Calculated properties

With DFT-HSE06, we obtain for Rh replacing Ga in hexagonal GaN (charge 0, spin 1, about C3v symmetry, nucleus: Ga with 4 N at 1.92 to 1.95 Å, 3.22 Å from the atom with the most spin, mean of 6 alike) (remark: the isotropic part lacks core polarization) a gallium-69 hyperfine parameter along the principal axis of weakest coupling of 1.34 MHz, an intermediate-magnitude principal value of the ⁶⁹Ga hyperfine tensor of 3.65 MHz and a largest-magnitude principal value of the ⁶⁹Ga hyperfine tensor of 5.55 MHz.
Calculations on a Ga atom (bonded to 5 O; 3.53 Å from the defect) at an O vacancy holding one H (charge -1; as H on metal; the missing O was bonded to 2 In and 1 Ga; nearest metals Ga at 1.8 Å, In at 2.0 Å, In at 2.4 Å, In at 3.4 Å and In at 3.5 Å) in amorphous ternary oxide containing indium and gallium in a mole ratio of 2 to 1 with HSE06 on r²SCAN geometries (remark: such values missed their lab check; a learned potential made the glass; it may ionize in a larger cell; metals trap two of the electrons, and in HSE06 such forms are almost never as stable as charge +1; includes a lasting rearrangement of the glass) yield a ⁷¹Ga quadrupole coupling constant (C_Q) of 17.1 MHz.
With rev-vdW-DF2, we obtain for the reaction Zn(C2H5)2* → Zn(C2H5)* + C2H5* on Ru(0001) precovered with 15.7 Zn per nm² (1.02 nm² cell) a Zn–C distance in the transition state, breaking bond of 2.32 Å, an abs(ν<sub>imag</sub>) at the TS, rigid slab of 40 cm⁻¹, a net QTAIM charge on the adsorbate in the transition state of -0.18 e and a ZPE correction to the forward barrier of -0.01 eV.
Calculations on the gas-phase reaction MoH2Cp2 + Si(OH)(NH2)3 → MoH2(OSi(NH2)3)Cp + CpH (second reactant: a molecular model of a silanol on nitride; surface modeled: silicon nitride) with ωB97X-D3(BJ) (remark: another of the model's groups binds in the highest saddle, which may lie too low) yield a zero-point energy correction to the activation enthalpy from separated reactants (singlet pathway) of -7.0 kJ mol⁻¹.
Calculations on copper as a solute on the (111) face of Rh (space group Fm-3m) (stepped (332) slab, no reconstruction, step type: B (close-packed, triangular microfacet), terrace width: 12.3 Å, coverage: 1 Cu per 8.0 Å of step, adatom site: terrace hcp) with DFT-PBEsol (remark: not checked against measurements; on a coarse k-mesh) yield an energy above the most favorable adatom position on the terrace of 0.02 eV.
With RPBE, we obtain for a single Bi atom adsorbed at the B step edge (triangular microfacet) of Au(111) an adsorption energy difference between the foot of the step and the terrace (step minus terrace, negative if the step is favored) of -0.369 eV.
Calculations on a slab of Pca2_1 Hf<sub>0.5</sub>Zr<sub>0.5</sub>O<sub>2</sub>(111) in contact on both sides with the (111) surface of short-circuited iridium electrodes (6 cation planes thick, ordered alloy, fcc Ir strained to fit the film, abrupt single-domain model, polarization counted from cubic fluorite, with 1 O added for each outermost cation at its top interface, polarized away from the top interface, planes counted from the interface that the polarization points away from) with r²SCAN+rVV10 (remark: not checked against measurements) yield a mean net Bader charge on the cations of cation layer 1 of 2.66 e, a mean net Bader charge on the cations of cation layer 2 of 2.67 e, a mean net Bader charge on the cations of cation layer 3 of 2.67 e, a mean net Bader charge on the cations of cation layer 4 of 2.67 e, a mean net Bader charge on the cations of cation layer 5 of 2.67 e and a mean net Bader charge on the cations of cation layer 6 of 2.57 e.
Calculations on a surface Hf atom (bonded to 5 O and 2 F, and to N of the adsorbate; 1.3 Å below the adsorbate-free surface's top heavy atom) beside intact adsorbed N2H4 on fluorinated monoclinic HfO2(001), with 7.6 bridging F per nm² (coverage 0.95 per nm²) with HSE06 ΔSCF on r²SCAN+rVV10 geometries (remark: its lab check passed, but had no case like this; one of several forms of this termination; the surface is metastable, as it has a lower form; its calibration, in a metal, may not carry over; less sure for a transition metal in a compound) yield a Hf 4f7/2 binding energy (referenced to the vacuum level of the adsorbate-free surface, calibrated to one measured line) of 23.00 eV.